Computed values

N adsorbed on clean Cu(110), coverage 11.2 nm⁻², 0.72 nm² surface cell by r²SCAN+rVV10 (remark: a rebuilt layer, which a real surface needn't reach; from a provisional projection) => average N-Cu ICOHP for added N bonded to 6 Cu (at least one of them more than 0.6 Å above the N) -2.69 eV, mean ICOBI bond order of N–Cu bonds for an added N atom bound to 6 Cu with at least one of them over 0.6 Å higher than itself 0.32
AlNiY [#189], r2SCAN-relaxed structure by PBEsol + Boltzmann transport with a constant mean free path (remark: the same calculation in r2SCAN missed its lab check; a component's sign depends on the scattering that is assumed; so anisotropic that a polycrystal's value can lie far from the mean) => ordinary Hall effect (OHE) coefficient in a weak a-axis magnetic field at 295 K (negative for electrons) 0.752 ×10⁻¹⁰ m³/C, weak-field ordinary Hall constant at 295 K for a c-axis field (positive if hole-like) 0.134 ×10⁻¹⁰ m³/C, directional mean of the ordinary Hall coefficient for ωcτ ≪ 1 at 295 K (RH < 0 for electrons) 0.546 ×10⁻¹⁰ m³/C
m-hafnium oxide, Mo interstitial, total magnetization (μB): 0 for q = 0, 1 for q = -1, metastable minimum for q = 0 by r²SCAN (remark: this method missed its lab check) => (0/-) level relative to the valence band maximum 3.96 eV, (0/-) level's depth below the conduction band minimum 0.62 eV
isolated neutral K–Y diatomic system, energies in the center-of-mass system, classical scattering by the repulsive branch of the lowest state identified by scalar-relativistic ωB97M-V (remark: not checked against measurements) => momentum-transport cross section for collisions at 100 eV 4.43 Å², momentum-transport cross section for collisions at 300 eV 2.56 Å², momentum-transport cross section for collisions at 1000 eV 1.26 Å², momentum-transport cross section for collisions at 3000 eV 0.599 Å²
aqueous cleavage of the Si-O bond of SiF3-OSO2OH (a cluster model of SiO2 in sulfuric acid) by H3PO4, 3 additional explicit water molecules, 1 M etchant, associative mechanism by LC-ωPBE-D3(BJ)/SMD//B3LYP-D4 (remark: this method missed its lab check) => G(reactant complex) − G(separated reactants) at 25 °C -42.1 kJ/mol, first transition-state free energy referenced to the reactants at infinite separation (silicon–oxygen bond formation, 25 °C) -32.4 kJ/mol, relative free energy ΔG of the adduct IM1 at 25 °C (separated reactants taken as zero) -61.5 kJ/mol, Gibbs free energy change ΔG on going from the separated reactants to the second TS (Si–O bond formation) at 25 °C -45.7 kJ/mol, Gibbs free energy change from the separated reactants to the second intermediate, an adduct, at 25 °C -73.9 kJ/mol, Gibbs energy ΔG at 25 °C of transition state 3 (silicon–oxygen bond cleavage accompanied by hydrogen transfer) referenced to infinitely separated reactants -37.6 kJ/mol
H_i near the a-Al2O3/a-InGa3Zn2O8 interface, 2.4 Å inside a-Al2O3 from interface 2, coordinated by 1 O (q = +1) or 2 Al (q = -1) by r²SCAN (remark: one site in one model; a metastable level in HSE06; the same calculation in HSE06 missed its lab check) => (0/-1) charge transition level above the a-InGa3Zn2O8 VBM 1.55 eV
non-crystalline silicon oxycarbide containing 9 atom % C but no H (simulation cell Si42C10O64), one H2O molecule, lowest-energy interstitial site of one cell, centre 2.67 Å from the nearest pristine host atom, shortest contact with the host H···O 1.94 Å by r²SCAN on r²SCAN+rVV10 geometries (remark: not checked against measurements; the glass is a bond-switching model; for the intact gas, which may also react with the glass) => ΔE_sol (free gas → dissolved state, negative if exothermic) -0.44 eV
silver (Ag) [#225], Ag-vacancy-assisted migration of Ag-site Pd, path: the lowest for long-range travel by PBEsol (remark: a rival form or path lies close; this method missed its lab check) => migration volume (positive if pressure raises the barrier) 2.9 Å3, rate of change of the diffusion barrier with equibiaxial tensile strain in the (111) plane, lowest value over orientations -26 meV/%, maximum ∂Em/∂ε_biax over orientations, (111) plane, tensile strain positive -22 meV/%, (∂Em/∂ε)_min over orientations, uniaxial stress along [100], tension positive -63 meV/%, (∂Em/∂ε)_max over orientations, uniaxial stress along [100], tension positive 27 meV/%